Simulation summary

Compound & System & Method & Remark & Result \\
\hline
CCCCHO/Mo(110) & - & optB88-vdW//rev-vdW-DF2 & the same calculation in rev-vdW-DF2 missed its lab check & formation energy (against CH4(g), H2O(g) and H2(g)) 3.46 eV \\
Ru(CO)$_{2}$(acac) adsorbed on the (10$\bar{1}$5) facet of Ru & acac: acetylacetonate & rev-vdW-DF2 & this method missed its lab check; some starts fell apart, so it may be short-lived & formation energy (against Ru(s), CH4(g), H2O(g) and H2(g)) 5.30 eV \\
single N-for-O substitution in a low-density model of amorphous InGaZnO$_{4}$ at 5.53 g/cm³ & original site bonds O–Ga 1.86 Å, O–Zn 1.96 Å, O–In 2.11 Å, E$_{F}$ = E$_{CBM}$, chemical potentials from ½N$_{2}$ and ½O$_{2}$ & DFT-HSE06 & a learned potential made the glass; not checked against measurements, and a related check on crystals missed; one site in one model & formation energy (charge +1) 5.38 eV; formation energy (charge -1) 3.63 eV \\